Calculated properties

Task: estimate the HISS result for orthorhombic WTi3O8 (Pmm2) (remark: doubtful: the run may have ended in a false, metastable or unconverged electronic or spin state).
Answer: largest atomic spin magnetic moment 0.659 Bohr magnetons

Q: What does r²SCAN give for the hexagonal Y3RhGa3Si2(10-10) surface (P-62m) (film thickness 5.9 Å)?
A: The electron work function is 3.31 eV.

Q: What does r²SCAN give for the triclinic Ni2Cu13(010) surface (P-1) (film thickness 10.7 Å)?
A: The γ_surf is 1.94 J/m^2.

Task: estimate the r²SCAN result for the tetragonal YRu2Ge2(100) surface (I4/mmm) (film thickness 4.2 Å).
Answer: γ_surf 1.93 J/m^2

Task: estimate the MVS result for the rhombohedral Pt3Ag2(10-11) surface (R-3m) (film thickness 9.6 Å).
Answer: D(E) averaged from about 0.2 eV below to about 0.2 eV above EF 0.842 states/eV per atom

Q: What does r²SCAN give for tetragonal Ba2Ir3AgSn4 (P-4m2)?
A: The D(E) averaged from about 0.4 eV below to about 0.4 eV above EF is 0.653 states/eV per atom.

Q: What does TM give for a (11-20) film of ScMoC2 (slab thickness of about 8 Å, indexed in the ordered cell, Sc atoms nearest the surface replaced with Hf)?
A: The electron work function is 3.95 eV.

Q: What does rVV10 give for a sheet of Bi2Te3 (R3m) (3 layers)?
A: The conduction-band effective mass is 0.07 m_e.

Task: estimate the GGA-PBEsol result for monoclinic Fr3CuAg2Sb2 (C2/m).
Answer: computed band gap 1.09 eV

Task: estimate the rVV10 result for a sheet of In2TeS (R3m) (2 layers) (remark: doubtful).
Answer: electron affinity χ 5.61 eV

Q: What does r²SCAN give for monoclinic In2ZrTe3 (C2/m)?
A: The enthalpy of formation is -0.64 eV per atom.

Task: estimate the SG4 result for the monoclinic Ga5NPAs3(010) surface (Cm) (film thickness 3.8 Å).
Answer: computed minimum direct energy gap 2.052 eV

Q: What does GGA-PBEsol give for the tetragonal Ag3Te(100) surface (I4/mmm) (film thickness 6.4 Å)?
A: The D(E) averaged from about 0.2 eV below to about 0.2 eV above EF is 0.231 states/eV per atom.

Q: What does HSE give for Y_Ru in tetragonal RuSn2 (I4/mcm) (1 out of 8)?
A: The substitution energy E_sub is -0.10 eV.

Q: What does DFT-LDA give for a sheet of triclinic VNICl3 (P-1) (1L)?
A: The E_vac − E_VBM is 6.75 eV.

Task: estimate the MACE-MPA-0 (machine-learned potential) result for tetragonal Ta2CoNi5Al4 (I4/mmm).
Answer: average volume per atom 12.7 A^3/atom